{"compound": "gas-phase reaction GeH2F2 → GeH2F + F", "method": "PBE0-D3(BJ)", "Ge-F distance to the leaving ligand in the reactant [Å]": 1.720, "total Wiberg-Mayer bond order to the leaving ligand": 0.68, "relaxed force constant of the bond that breaks [N/m]": 458, "Bader charge on the leaving ligand in the reactant [e]": -0.72, "electronic dissociation energy to unrelaxed fragments [kJ/mol]": 537}
{"compound": "gas-phase reaction GeF3 → GeF2 + F", "method": "PBE0-D3(BJ)", "Ge-F distance to the leaving ligand in the reactant [Å]": 1.717, "total Wiberg-Mayer bond order to the leaving ligand": 0.75, "relaxed force constant of the bond that breaks [N/m]": 444, "Bader charge on the leaving ligand in the reactant [e]": -0.68, "electronic dissociation energy to unrelaxed fragments [kJ/mol]": 294}
{"compound": "the gas-phase reaction GeMe3F → GeMe3 + F", "method": "PBE0-D3(BJ)", "Ge-F distance to the leaving ligand in the reactant [Å]": 1.757, "total Wiberg-Mayer bond order to the leaving ligand": 0.63, "relaxed force constant of the bond that breaks [N/m]": 382, "Bader charge on the leaving ligand in the reactant [e]": -0.75, "electronic dissociation energy to unrelaxed fragments [kJ/mol]": 557}